| Formula | Symmetry | Case | Method | Remark | Result | experimental value |
|---|---|---|---|---|---|---|
| rock-salt ScAs | - | - | G0W0@HSE06 with spin-orbit coupling | - | E_inv (G0W0, negative for inverted bands) 0.69 eV; G0W0 class margin 0.69 eV | - |
| HoCu2In | Fm-3m | - | PBEsol | 4f moments left out | net magnetic moment μ 0.00 Bohr magnetons per atom | - |
| NdZnSbO | P4/nmm | - | HSEsol | 4f levels left out | theoretical VBM–CBM gap 0.80 eV | - |
| A15 Nb3Bi (111) | - | - | r²SCAN | - | E_vac − EF 3.78 eV | - |
| clinopyroxene ZnSiO3 | - | - | Boltzmann equation in r2SCAN | - | fractional contribution of intermode tunnelling to κph at room temperature from the phonon Boltzmann equation in r2SCAN 17.25 %; maximum-to-minimum directional phonon thermal conductivity ratio at room temperature from the r²SCAN functional 2.74; minimum over directions of the r2SCAN lattice thermal conductivity (LTC) at room temperature 2.07 W/(m·K); mean fractional phonon linewidth ⟨Γ/ω⟩ at room temperature from r²SCAN 3.1 %; isotropic average of the lattice thermal conductivity tensor at room temperature (Boltzmann transport, r2SCAN meta-GGA) 3.34 W/(m·K) | - |
| Pb2MoO5 | C2/m | - | r2SCAN+rVV10 | - | density ρ 7.27 g/cm3; energy relative to competing phases 5 meV per atom; E_coh 5.12 eV per atom | density = 7.1 g/cm³ (single crystal) |
| Zn5Te4S | R3m | - | r²SCAN | - | density ρ 5.40 g/cm3; energy relative to competing phases 48 meV per atom; E_coh 2.53 eV per atom | - |
| Ca3SnTe4 | R-3m | temperature: 300 | r²SCAN | - | r2SCAN-BTE phonon thermal conductivity at room temperature, maximised over all directions 2.13 W/(m·K); κL (avg., isotopically pure, 300 K, r2SCAN-BTE) 2.11 W/(m·K); 4-phonon to total scattering rate ratio for heat-carrying modes (phonon BTE, r2SCAN, 300 K) 21.5 %; mean free path above which phonons carry half of the heat at room temperature (Boltzmann transport, r²SCAN) 15.0 nm; lattice thermal conductivity along the a axis at room temperature from the Boltzmann transport equation with r2SCAN 2.13 W/(m·K); phonon thermal conductivity along b at room temperature from r²SCAN Boltzmann transport calculations 2.13 W/(m·K) | - |
| Ni4CoO8 | C2/m | - | HSE06 | - | highest magnetic moment on any atom 1.69 Bohr magnetons; magnetization 0.00 T | - |
| Ag3Cd | I4/mmm | - | r²SCAN | - | formation energy -0.05 eV per atom | - |
| α-V3S | - | - | r²SCAN | - | theoretical VBM–CBM gap 0.00 eV | - |
| Hf6RePb2 (21-30) | P-62m | - | r2SCAN+rVV10 | - | specific surface energy 1.75 J m-2 | - |